crystal; symmetry; system; method; result
intermetallic Zr6MnCu; Cmmm, orthorhombic; -; WC; density of states within about 0.4 eV of the Fermi energy 1.105 states/eV per atom
intermetallic Ba5Pd2Au; Fmmm, orthorhombic; neutral V_Au defect, 32 atoms per supercell; rMGGAC; density of states within about 0.4 eV of the Fermi energy 0.772 states/eV per atom
Y2Ir3NiAl4; P-4m2; neutral Ni-on-Y antisite, 30-atom cell; DFT (LDA); density of states within about 0.4 eV of the Fermi energy 0.536 states/eV per atom
ruthenium platinum palladium silicide (Ru3PtPd2Si3); Pm, monoclinic; Ag_Pt defect, 1-in-4 replacement; DFT-r2SCAN; density of states within about 0.4 eV of the Fermi energy 0.655 states/eV per atom
barium nickel zinc germanide (BaNiZnGe2); F222, orthorhombic; -; GAM; density of states within about 0.4 eV of the Fermi energy 0.604 states/eV per atom
Nb2CN; P-6m2, hexagonal; -; DFT-r2SCAN; density of states within about 0.4 eV of the Fermi energy 0.380 states/eV per atom
Sc6Ge2PS3; P-1, triclinic; I_S defect (site 2 of 2), 1-in-9 replacement; DFT-r2SCAN; density of states within about 0.4 eV of the Fermi energy 0.267 states/eV per atom
L12 Fe3Ga; Pm-3m; Cu substituting for Ga, 1 in 8; DFT-r2SCAN; "density of states within about 0.4 eV of the Fermi energy 0.532 states/eV per atom; electron spin polarization in an energy window around E_F -54.82 %; M_tot per cell 59.46 μ_B; largest local spin magnetic moment μ_spin 2.650 μ_B"
La6As2P3S; P-1, triclinic; Se_P defect (site 2 of 2), 1-in-9 replacement; DFT-HSE06; density of states within about 0.4 eV of the Fermi energy 0.201 states/eV per atom
palladium silver antimonide (Pd6AgSb); P4/mmm, tetragonal; Cd_Ag defect, 1-in-4 replacement; DFT-r2SCAN; density of states within about 0.4 eV of the Fermi energy 0.719 states/eV per atom
SnGe4C; I-4m2, tetragonal; P_Ge defect (next to 2 Ge and 2 Sn), 1-in-20 replacement; DFT-HSE06; density of states within about 0.4 eV of the Fermi energy 0.124 states/eV per atom
niobium tin platinum sulfide (NbSnPt2S8); C2/m, monoclinic; -; rVV10; density of states within about 0.4 eV of the Fermi energy 0.242 states/eV per atom